Q: What does r2SCAN shifted to the HSE06 gap give for BaNiH6 (R-3m)?
A: The long-wavelength refractive index is 2.09, the electronic contribution to the dielectric constant is 4.35, the n at 589 nm is 2.20, the long-wavelength Δn is 0.022, the double refraction for 589 nm light is 0.032 and the Abbe's number is 12.

Task: estimate the r2SCAN+rVV10 result for orthorhombic BaYAgTeSe₂ (Cmcm).
Answer: V_zz(Ag) 2.84 ×10²¹ V/m², η of the EFG at Ag 0.44, V_zz(Ba) -2.89 ×10²¹ V/m², η of the EFG at Ba 0.77, magnitude of C_Q(Ba) 16.5 MHz and highest zero-field quadrupole resonance frequency of the Ba nuclei 9.03 MHz

Task: estimate the r²SCAN result for Ba2Pd4SnGe3 (P-4m2).
Answer: volume-normalized absorption cross section of a small nanosphere in water (400–700 nm) 33 μm²/μm³ and volume-normalized absorption cross section of a small nanosphere in water (700–1350 nm) 4.9 μm²/μm³

Q: What does r2SCAN + spin-orbit coupling give for cubic NiIrZnGa (F-43m)?
A: The orbital magnetic moment of nickel with spins along the a axis is 0.015 μ_B and the orbital magnetic moment of iridium with spins along the a axis is 0.009 μ_B.